Computed values

Q: What does r2SCAN+rVV10 give for neutral Ga on the Sc site in MgScCu2Ga2 (space group P-3m1) (calculated in a cell of 36 atoms)?
A: The near-Fermi-level density of states (DOS, window half-width ≈ 0.4 eV) is 0.345 states/eV per atom.

Q: What does PBEsol give for Pd4AuIn (space group C2/m)?
A: The near-Fermi-level density of states (DOS, window half-width ≈ 0.2 eV) is 0.483 states/eV per atom.

Task: estimate the r2SCAN result for the (11-20) surface of Ta2WMoC4 (space group P3m1) (4.4 Å film).
Answer: surface formation energy 3.28 J/m²

Q: What does r2SCAN+rVV10 give for a Ga dopant on a Co site in NaH3Co2Mo2O10 (space group C2/m) (1 out of 4)?
A: The total magnetization of the cell is 8 μ_B and the maximum site-projected spin moment is 2.579 μ_B.

Task: estimate the r2SCAN result for a Cd dopant on a vanadium site in coulsonite (FeV2O4) (1 out of 8).
Answer: near-Fermi-level density of states (DOS, window half-width ≈ 0.4 eV) 0.473 states/eV per atom, spin polarization ratio near the Fermi energy -100 %, total magnetization of the cell 3 μ_B and maximum site-projected spin moment 3.623 μ_B

Q: What does HSE06 give for a neutral Pd vacancy in Pd3TlH (space group Pm-3m) (40-atom cell, from the pure elements) (remark: doubtful: it includes the strain energy of another functional's geometry)?
A: The formation energy is 1.10 eV.

Q: What does PBEsol give for a film with its surfaces parallel to the (11-20) planes of SrRh2Zn (slab thickness of about 11 Å, surface indexed in the ordered cell)?
A: The calculated E_gap is 0.00 eV.

Q: What does r2SCAN give for neutral Ga on the Hf site (site 1 of 2) in Hf2GaN (space group R3m) (calculated in a cell of 28 atoms)?
A: The mean radial displacement of the defect's first coordination shell (positive outward) is 0.071 Å and the largest displacement magnitude among host-lattice atoms is 0.428 Å.

Q: What does r2SCAN+SOC give for As substituting for Si (site 1 of 2) in Nb2IrPdSi2 (space group Pmc21) (1 in 8)?
A: The near-Fermi-level density of states (DOS, window half-width ≈ 0.4 eV) is 0.498 states/eV per atom.

Q: What does MS-PBEl give for the RhPtGe (110) surface (space group F-43m) (film 6.1 angstroms in thickness) (remark: doubtful: it includes the strain energy of another functional's geometry)?
A: The surface formation energy is 1.72 J/m².

Q: What does r2SCAN+rVV10 give for a neutral Ga-on-B antisite (site 2 of 3) in Ga3AlB4N8 (space group Cm) (32-atom cell, from the pure elements)?
A: The formation energy is 1.62 eV.

Task: estimate the HSE06 result for a neutral Al-on-As antisite (site 3 of 4) in In6AlP3As4 (space group Cm) (42-atom cell).
Answer: near-Fermi-level density of states (DOS, window half-width ≈ 0.4 eV) 0.339 states/eV per atom

Q: What does HISS+SOC give for TiZrO (space group P3m1)?
A: The calculated E_gap is 0.00 eV.

Q: What does PBEsol give for a film with its surfaces parallel to the (10-11) planes of Co2PdNi2 (about 9 Å thick, orientation given in the ordered crystal's axes, with platinum in place of the outermost palladium)?
A: The electron work function is 4.96 eV.

Q: What does MACE-MPA-0 (machine-learned potential) give for a Li dopant on a Ga site (5-fold site) in BaPtGa3 (space group C2/c) (1 out of 18)?
A: The substitution energy is 0.70 eV.

Task: estimate the HSE06 result for a Sn dopant on an Al site in Nb4AlC2 (space group Cmcm) (1 out of 4).
Answer: near-Fermi-level density of states (DOS, window half-width ≈ 0.4 eV) 0.341 states/eV per atom